Formula  System  Functional  Remark  Result
OH-terminated amorphous SiO2 (4.1 OH/nm²)  reaction (O)2HfCl2* + H2O → (O)2HfCl(OH)* + HCl (co-reactant's ligand exchange; following O-H* + HfCl4 → O-HfCl3* + HCl and then O-H* + O-HfCl3* → (O)2HfCl2* + HCl; the grafted Hf is bonded to two O and one OH of the surface), 1.45 nm² cell  HSE06-D3(BJ)//r2SCAN+rVV10  r2SCAN+rVV10 missed its lab check on barriers; no saddle was found; one patch of a glass that a learned potential made  activation barrier relative to the adsorbed state 1.47 eV
hydroxylated m-ZrO2(-111), bridging OH coverage 4.5 nm⁻²  reaction C4H9O2* + H* → C4H10O2 at a full inhibitor layer of butanal (bound by butanal + H* → C4H9O*; 3.0 per nm²), 1.33 nm² cell  optB88-vdW//r2SCAN+rVV10  r2SCAN+rVV10 missed its lab check on layers' densities and losses; the reference surface relaxed to a lower form  energy barrier to reaction 0.89 eV; E_rxn, adsorbed final state 0.66 eV; overall reaction energy to the desorbed, non-interacting products 2.50 eV; desorption energy E_des of the gas-phase product 1.85 eV
P2O5-SiO2 glass with an atomic ratio Si:P of 8:1 (model composition Si32P4O74)  reaction Si-O + H2O → Si-OH + H-O of one molecule with one Si-O bond, at one 1.62 Å bond picked as typical, with the attacked Si bonded to 4 O, and the leaving O to 2 Si at an angle of 137° to the bond  r2SCAN on r2SCAN+rVV10 geometries  barely checked against measurements; the glass is a bond-switching model; probably about 0.2 eV too low, to judge by coupled cluster on molecules  barrier height from the molecule's lowest-energy configuration adjacent to the bond 1.87 eV
clean Si(001)-(2×1)  reaction C2H4(g) → C2H4* (addition to dangling bonds; one C atom bonds to each site) at the two atoms of one dimer (bare Si and bare Si), 2.36 nm² cell  r2SCAN+rVV10  this method missed its lab check on barriers  activation barrier relative to the adsorbed state 0.07 eV; ETS − E(separated reactants) -0.79 eV; reverse activation barrier Ea(rev) 1.56 eV
disordered RuO2 layer on Ru(0001), with 3.8 OH per nm² (a model of ruthenium's native oxide)  reaction O-H* + WF6 → O-WF5* + HF, 1.57 nm² cell  rev-vdW-DF2//r2SCAN+rVV10  r2SCAN+rVV10 missed its lab check on barriers; a lower path may exist; includes a rearrangement of the surface; its electronic state is in doubt; one patch of a glass that a learned potential made  activation energy from the adsorbed state 0.79 eV
clean Si(001)-(2×1) with a subsurface P atom under the reaction site  reaction BH3(g) → BH2* + H* (dissociative adsorption) at the two atoms of one dimer (bare Si and bare Si), 2.36 nm² cell  r2SCAN+rVV10  this method missed its lab check on barriers; a higher saddle may lie on the way; the saddle covers only a later part of the step  barrier height with respect to the start of the path 0.05 eV; ETS − E(separated reactants) -2.12 eV; reverse activation barrier Ea(rev) 0.07 eV
(110)-oriented RuAl with a clean surface  etch step HF(g) → F (on 1 Al) + H (on 1 Al and 2 Ru) (HF breaking its H-F bond), 1.00 nm² cell  RPBE//r2SCAN+rVV10  not checked against measurements; its electronic state is in doubt; r2SCAN+rVV10's magnetism here may be an artefact  activation barrier relative to the adsorbed state 0.30 eV; ETS − E_separated reactants 0.28 eV; barrier height for the reverse reaction 1.29 eV
β-Si3N4 (0001) slab with 6.0 surface NH2 and 6.0 surface NH per square nanometer  etch step (*N)SiF3 + NH3(g) → *NH + SiF3(NH2)(g) (NH3 breaking the last Si-N back bond; once the site has reacted with 2 HF), 1.50 nm² cell  r2SCAN+rVV10  this method missed its lab check on barriers; a higher saddle may lie on the way; the saddle covers only a later part of the step  activation barrier relative to the adsorbed state 0.98 eV; ETS − E_separated reactants 0.39 eV
H-terminated Si0.5Ge0.5(100)-(2×1) with one H per dimer atom  etch step (*Ge)(*GeH)(*Si)SiH + H2O(g) → (*GeH)(*Si)SiH(OH) + *GeH (H2O breaking the Si-Ge back bond), at the Si that starts bonded to H at 1.49, Si at 2.36, Ge at 2.40 and Ge at 2.45 Å, whose 2.40 Å bond breaks, 1.22 nm² cell  HSE06-D3(BJ)//r2SCAN+rVV10  r2SCAN+rVV10 missed its lab check on barriers; one random arrangement of the alloy  activation barrier relative to the adsorbed reactants 1.48 eV; energy of the transition state with respect to the infinitely separated reactants 1.25 eV; backward barrier 1.06 eV; overall activation barrier ΔE‡ (largest uphill difference between any state and a subsequent one) 1.48 eV
bare Cu(111)  reaction C4H9S* → C4H8 + SH* at a full inhibitor layer of butanethiol (bound by BuSH → C4H9S* + ½ H2; 6.1 per nm²), 1.48 nm² cell  optB88-vdW//r2SCAN+rVV10  r2SCAN+rVV10 missed its lab check on layers' densities and losses; a higher saddle may lie on the way; its electronic state is in doubt  energy barrier to reaction 2.09 eV
unpassivated Pt(111) surface  reaction Mo(CO)6 → Mo(CO)5* + CO* (dissociative adsorption), 1.07 nm² cell  RPBE//r2SCAN+rVV10  r2SCAN+rVV10 missed its lab check on barriers; its electronic state is in doubt  activation barrier relative to the adsorbed state 0.08 eV; ETS − E(separated reactants) -0.13 eV; reverse activation barrier Ea(rev) 0.85 eV
bare Si-Co-Si-terminated CoSi2(111) surface  reaction BuSH → C4H8* + HS* + H* (in which further bonds part too; BuSH = butanethiol), 1.10 nm² cell  optB88-vdW//r2SCAN+rVV10  r2SCAN+rVV10 missed its lab check on barriers; a structure isn't fully relaxed  activation energy from the adsorbed state 1.07 eV; energy of the transition state with respect to the separated reactants -0.04 eV